DFT results

| Compound | Space group | System | Functional | Remark | Result |
|---|---|---|---|---|---|
| aqueous cleavage of the Ge-Ge bond of GeH-Ge at a corner of a ten-atom cage cut from germanium and capped with H, as on a (111) face (a cluster model of germanium) by water | - | neat H₂O, direct path not via an adduct, 3 added explicit H₂O | ωB97M-V/SMD//B3LYP-D4 | this method missed its lab check; rough, as its top isn't a saddle; ωB97M-V's barriers for Ge and SiGe are far above those from measured etch rates | Gibbs energy barrier at 25 °C (largest rise from the reactants or any minimum reached first) 162.0 kJ/mol; log10 of the Eyring rate per bond in s⁻¹ (25 °C, in pure water) -15.6 |
| WO₃(001) (monoclinic, clean surface) | - | ordered monolayer of the carboxylic acid C7H5F9O2 (R-COOH → RCOO* + H*, R = 1H,1H,2H,2H-perfluorohexyl, H* on a surface anion), molecules packed at 3.69 per nm², 2 to a cell | rev-vdW-DF2 | this kind of calculation missed its lab check; protons moved, so the layer isn't quite the equation's product | monolayer thickness (from the uncoated surface's top atom to the molecules', not counting H) 8.2 Å |
| bixbyite In2O3 | Ia-3 | Te on O's site, net spin 0 μB at charge +2 and 1 μB at charge +1 | DD-r2SCAN | one charge is never the lowest (negative U); the host also self-traps holes; from an extrapolated curve; such barriers missed their lab check, and real ones can be far lower | Marcus capture barrier (hole capture at charge +1) 0.47 eV |
| Si substituting for Ga near the interface of Al₂O₃ on GaN(0001) | - | at a depth of 3.5 Å in GaN, measured from interface 1 between its Ga face (0001) and Al₂O₃ | TASK | one site in one model; shallow levels aren't counted | stable charge across the gap of GaN 1 e |
| CH3 adsorbed on Al-terminated γ-TiAl(110) precovered with 3.7 CH3CH(CH3)O per nm² | - | simulation cell of 1.37 nm² in the surface plane | rev-vdW-DF2 | this method missed its lab check on clean surfaces; the search may have missed a lower arrangement of the layer | adsorption energy (negative if bound) -1.93 eV; change in adsorption energy from the clean surface (positive if weaker) -0.06 eV |
| In1 N1 | P6₃mc | Na occupying an interstitial site at the IDB* polarity inversion boundary parallel to (101̄0), q = +1 | PBEsol on r2SCAN geometries | not checked against measurements | segregation energy (on the lowest site in the fault, negative if bound) -0.651 eV |
| In-Ga-Zn oxide (amorphous, 5:1:3 metal atomic ratio) | - | O atom (bonded to 1 In and 3 Zn; 3.78 Å from the defect) at an O vacancy holding one H (charge -1; as H on metal; the missing O was bonded to 1 In, 1 Ga and 1 Zn; nearest metals Zn at 1.5 Å, In at 2.1 Å, Ga at 2.5 Å, Zn at 3.3 Å and Zn at 3.4 Å) | LAK on r2SCAN geometries | such values missed their lab check; a learned potential made the glass; it may ionize in a larger cell; metals trap two of the electrons, and in HSE06 such forms are almost never as stable as charge +1; the sign means little, as η is near 1 | quadrupole coupling C_Q of ¹⁷O 1.25 MHz |
| MoOF₄* + Si* → MoOF₃* + SiF* on Mo(110) predosed to 10.7 Si per nm² | - | simulation cell of 1.12 nm² in the surface plane | RPBE//rev-vdW-DF2 | an adsorbed state may be short-lived; a lower path, on which other bonds change too, may exist; the barrier may be too low, as DFT didn't follow the whole path; DFT didn't follow the whole path | activation barrier from the separately adsorbed reactants 0.54 eV |